First-principles data

Within SevenNet-l3i5 (machine-learned potential), NaY2FeO6 (R-3) (remark: without LO-TO splitting) is found to have a top optical phonon of 598 cm⁻¹.

HfSiC2 (P63mc) was studied in r2SCAN, where its calculated band gap equals 1.3 eV.

Sr2HfTiO6 (P4/mmm) was studied in PBEsol (remark: doubtful), where its mean electron mass equals 0.65 electron masses.

InAuS (Cmme) was studied in PBE+D3(BJ) (remark: doubtful: it relaxed to a cell whose proportions differ from the given one's by over 8%), where its energy of formation equals 0.0 eV per atom.

CrMoN2 (P-3m1) (P-3m1 ordered phase, 62% dissimilar pairs) was studied in r2SCAN (remark: doubtful: it includes the strain energy of another functional's geometry), where its energy of formation equals -0.5 eV per atom.

H4ScNF4 (I4/mcm) was studied in LDA, where its calculated smallest direct gap equals 6.173 eV.

AlB2N2As (Cm) was studied in r2SCAN+rVV10, where its calculated smallest direct gap equals 1.813 eV.

Within PBEsol, LaPd2 (P6/mmm) is found to have a volume of 22 Å³ per atom.

Within PET-OMat-S (machine-learned potential), Al3NP2 (P3m1) is found to have an elastic constant C44 of 43.00 GPa, a Poisson's ratio (Hill average) of 0.294, a Vickers hardness (empirical estimate) of 6.854 GPa, a longitudinal speed of sound in a polycrystal of 7.849 km/s, a transverse speed of sound in a polycrystal of 4.238 km/s and an elastic Debye temperature of 545.8 K.

Within HSE06@PBE, a two-dimensional (2D) nanosheet of ordered Hf0.5Zr0.5O2 (uniaxial strain εyy = +2%, y in-plane and ⊥ shortest lattice vector) is found to have a calculated smallest direct gap of 6.646 eV.

ordered RuGe0.25Si0.75 (R3) was studied in PET-OMat-S (machine-learned potential), where its energy of formation equals -0.5 eV per atom.

Within PET-OMat-S (machine-learned potential), NiZnGe2 (P-3m1) (remark: without LO-TO splitting) is found to have a top optical phonon of 262 cm⁻¹.

A two-dimensional (2D) nanosheet of ordered W0.5Mo0.5O3 (uniaxial Δa/a0 = -1.2%, with a the shortest lattice vector) was studied in PBE, where its lattice constant a equals 3.679 Å, its lattice constant b equals 3.863 Å, its mean distance to the nearest neighbour equals 1.782 Å, its height between the outermost atoms equals 6.494 Å, its shortest distance from Mo to its first shell of neighbours equals 1.679 Å and its longest distance from Mo to its first shell of neighbours equals 2.123 Å.

Sn5Si2C (P3m1) was studied in SCAN, where its density of states within about 0.2 eV of the Fermi level equals 0.294 states/eV per atom.

Within PET-MAD-S 1.6 (machine-learned potential), LaY4N5 (R-3m) (+2% biaxial strain parallel to (0001)) is found to have a lowest optical phonon at the zone centre (negative if imaginary) of 69.70 cm⁻¹.

Within PET-OMAD-S (machine-learned potential), InLiO (P4/mmm) (+1.5% biaxial strain parallel to (110)) is found to have a lowest optical phonon at the zone centre (negative if imaginary) of 137.5 cm⁻¹.